Ag2Ga2Se3Te (P3m1) by PBE+D3(BJ) => density 6.430 g/cm³, mean distance to the nearest neighbour 2.618 Å, lattice constant a 3.765 Å, lattice constant c 15.14 Å, mean distance from the Ag site to its 4 nearest neighbours 2.676 Å
CuAlGaSe4 (I-4) by PBEsol => density 5.016 g/cm³, mean distance to the nearest neighbour 2.381 Å, lattice constant a 5.396 Å, lattice constant c 10.83 Å, mean distance from the Cu site to its 4 nearest neighbours 2.367 Å
InB2N3 (P-6m2) by r2SCAN+D3(BJ) => density 4.242 g/cm³, mean distance to the nearest neighbour 1.770 Å, lattice constant a 2.599 Å, lattice constant c 23.88 Å, mean distance from the In site to its 3 nearest neighbours 2.308 Å
CO2 (P42/mnm) by PBE => density 2.334 g/cm³, mean distance to the nearest neighbour 1.469 Å, lattice constant a 5.402 Å, lattice constant c 2.147 Å, shortest distance from C to another atom 1.469 Å; vs lab value: CO2 (solid, Pa-3): density 1.627 g/cm³ (143 K)
MgCd4S5 (I-4) by r²SCAN => density 4.234 g/cm³, mean distance to the nearest neighbour 2.497 Å, lattice constant a 9.229 Å, lattice constant c 5.840 Å, mean distance from the Cd site to its 4 nearest neighbours 2.549 Å
AgSn (P4/mmm) by PBEsol => density 9.040 g/cm³, mean distance to the nearest neighbour 3.058 Å, lattice constant a 3.154 Å, lattice constant c 4.183 Å, mean distance from the Sn site to its 10 nearest neighbours 3.077 Å
Sr2TiZrO6 (P4/mmm) by PBE => density 5.099 g/cm³, mean distance to the nearest neighbour 2.164 Å, lattice constant a 5.721 Å, lattice constant c 4.082 Å, mean distance from the Sr site to its 12 nearest neighbours 2.870 Å
Ta4RhAl11 (C222) by LDA => density 7.666 g/cm³, mean distance to the nearest neighbour 2.666 Å, lattice constant a 5.357 Å, lattice constant b 8.449 Å, lattice constant c 10.75 Å, mean distance from the Rh site to its 12 nearest neighbours 2.777 Å
In3ScO6 (R-3), R-3 chemical order, 12% hetero-pairs by PBE => density 6.228 g/cm³, mean distance to the nearest neighbour 2.126 Å, lattice constant a 5.526 Å, lattice constant c 29.36 Å
AuGaCl4 (Cmmm) by PBE+D3(BJ) => density 4.735 g/cm³, mean distance to the nearest neighbour 2.430 Å, lattice constant a 8.394 Å, lattice constant b 9.428 Å, lattice constant c 3.620 Å, mean distance from the Cl site to its first shell of neighbours 2.422 Å
YCoO3 (R3c) by PBE => density 6.227 g/cm³, mean distance to the nearest neighbour 1.986 Å, lattice constant a 5.383 Å, lattice constant c 12.49 Å, mean distance from the Co site to its 6 nearest neighbours 1.933 Å
YSc4InN6 (P4mm) by PBEsol => density 5.389 g/cm³, mean distance to the nearest neighbour 2.216 Å, lattice constant a 3.233 Å, lattice constant c 13.78 Å, mean distance from the In site to its 6 nearest neighbours 2.344 Å
Ti4Ir7Co (C2/m) by PBEsol => density 14.65 g/cm³, mean distance to the nearest neighbour 2.591 Å, lattice constant a 8.584 Å, lattice constant b 5.098 Å, lattice constant c 8.816 Å, β of the conventional cell 110.4 °
ScInN2 (P3m1) by PBEsol => density 5.274 g/cm³, mean distance to the nearest neighbour 2.110 Å, lattice constant a 3.535 Å, lattice constant c 5.463 Å, mean distance from the In site to its 4 nearest neighbours 2.157 Å
ZrGe3O8 (P2/m) by PBEsol => density 5.899 g/cm³, mean distance to the nearest neighbour 1.917 Å, lattice constant a 4.530 Å, lattice constant b 2.979 Å, lattice constant c 9.119 Å, β of the conventional cell 90.32 °
LaAuTi2O6 (P4/mmm) by PBE => density 7.280 g/cm³, mean distance to the nearest neighbour 2.107 Å, lattice constant a 3.889 Å, lattice constant c 7.956 Å, mean distance from the Au site to its 12 nearest neighbours 2.865 Å